PET-OMat-S (machine-learned potential) predicts that neutral interstitial iron in monoclinic FeMn2S4 in Cm (28-atom cell, from the pure elements) (remark: doubtful) has a defect formation energy of 0.66 eV.
HSE06 gives Al substituting for Si (site 2 of 3) in Si7CGe6 in R3 (1 in 14) (remark: doubtful: it includes the strain energy of another functional's geometry) a substitution energy of 0.35 eV.
PBEsol gives a neutral Sc vacancy (site 2 of 2) in LiSc2NbO6 in R3 (40-atom cell, from the pure elements) a defect formation energy of 13.66 eV.
HSE06 predicts that arsenic at the selenium position (site 2 of 3) in orthorhombic Cd3Se2Te in Fdd2 (1 in 8) (remark: doubtful: it includes the strain energy of another functional's geometry) has a substitution energy of 2.34 eV.
PBEsol+D3(BJ) predicts that a sheet of InSiS3 in C2/m (2 layers) has a direction-averaged hole mass mh (harmonic mean) of 0.851 m0.
rVV10 gives a free-standing 2D crystal of triclinic FMnS5 in P1 (1 layer) a cleavage energy of 0.38 J/m².
HSE06 predicts that monoclinic AlC4Nb2Ti in C2/m (remark: doubtful: it includes the strain energy of another functional's geometry) has a ΔEf of -0.51 eV/atom.
PBEsol predicts that tetragonal AgCl5K4 in I4 has a me* of 0.47 m0.
r²SCAN predicts that ruthenium at the iridium position (site 1 of 3) in tetragonal ordered LaIr2In0.5Ga1.5 in P-4m2 (5% Ru) has a lattice parameter a of 4.342 Å, a unit cell dimension c of 10.43 Å, an average bond length at the dopant site (4 nearest neighbors) of 2.478 Å and a ΔV/V (per-atom volumes) of 0.085 %.
PBEsol gives trigonal V2W in P-3m1 an elastic modulus C13 of 202.7 GPa, an elastic modulus C33 of 310.9 GPa, an elastic modulus C44 of 77.10 GPa, a Poisson's ratio (Hill) of 0.382, a vL (polycrystal) of 5.285 km s⁻¹ and a transverse acoustic velocity vT in polycrystalline form of 2.311 km s⁻¹.
HSE12s gives orthorhombic BFe3 in Pnma a near-Fermi-level density of states (DOS, window half-width ≈ 0.4 eV) of 0.294 states/eV per atom, a spin polarisation near the Fermi level of -30.73 % and a maximum local spin moment of 3.130 Bohr magnetons.
PBEsol predicts that a neutral Si vacancy (site 6 of 13) in Ge2Si13C in Cm (32-atom cell, from the pure elements) has a defect formation energy of 3.06 eV.
r²SCAN gives a (100)-oriented surface of tetragonal Fe2PtTa in I-4m2 (3.7 Å film) (remark: doubtful: it includes the strain energy of another functional's geometry) a surface energy γ of 2.66 J/m².
r2SCAN+rVV10 predicts that Ga substituting for Sn in Li2SnGeS4 in Cm (1 in 4) has a computed gap between the highest occupied and lowest unoccupied levels of 0.207 eV.
SevenNet-l3i5 (machine-learned potential) predicts that tetragonal Au2Ta3 in I4/mmm has a GH of 37.59 GPa, a polycrystalline Young's modulus (Hill) of 105.5 GPa, an elastic modulus C11 of 222.5 GPa, an elastic modulus C12 of 178.5 GPa, an elastic modulus C13 of 160.1 GPa and an elastic modulus C33 of 207.5 GPa.
r²SCAN gives the (11-20) surface of IrCo2Pt in R-3m (4.0 Å film) a surface energy γ of 2.39 J/m².